Simulation summary

crystal; symmetry; theory; remark; enthalpy of formation [eV atom⁻¹]
Sc6NiRu2Ir3; C2/m, monoclinic; r2SCAN+rVV10; -; -0.89
V2CO; R3m; RPA@r2SCAN; -; -1.21
YZrTe; P4/nmm, tetragonal; MACE-MPA-0 (machine-learned potential); -; -0.84
HfTa2W3C6; P4mm; SCAN; doubtful: it includes the strain energy of another functional's geometry; -0.20
SrFI; P4/nmm, tetragonal; GGA-PBEsol; -; -2.99
InGaPAs; Pmm2; HSE; doubtful: it includes the strain energy of another functional's geometry; -0.39
Mg6Ir2Au; P-3m1, trigonal; PET-OMAD-S (machine-learned potential); -; -0.30
Na3Tl2Br5; C2/m; r2SCAN+SOC; -; -1.50
BaPd2Sb; R-3m; r²SCAN; -; -0.83
BeCd3STe3; R3m, rhombohedral; PET-OMat-S (machine-learned potential); -; -0.42
In2AlGaTe4; I-42m, tetragonal; HSE; doubtful: it includes the strain energy of another functional's geometry; -0.41
ZrSe5; Cmcm, orthorhombic; r2SCAN+D3(BJ)-ATM; -; -0.80
BaCaZnTe3; Cmcm, orthorhombic; LDA; -; -1.31
Mn2Fe; C2/c, monoclinic; GGA-PBEsol; -; -0.07
Fr2TlGaCl6; Fm-3m, cubic; r²SCAN; -; -1.71
Ag4Si; Im-3m, cubic; LDA; -; 0.21
CaAgSeCl; R-3m, rhombohedral; r2SCAN+D3(BJ); -; -1.66
Cd2SeTe; R3m, rhombohedral; GGA-PBEsol; -; -0.44
Pb4HgS3Se2; I4mm, tetragonal; GGA-PBEsol; -; -0.44
Nb3B4; Immm; HSE; -; -0.91
La2Si; Cmcm; LDA; doubtful: it includes the strain energy of another functional's geometry; -0.43
In2Ga3BAs6; Pmm2, orthorhombic; BEEF-vdW; doubtful: it includes the strain energy of another functional's geometry; -0.09
InGaSb2Se2Te4; Pm, monoclinic; rVV10; -; -0.20
In5AlSb6; R3, rhombohedral; r²SCAN; -; -0.24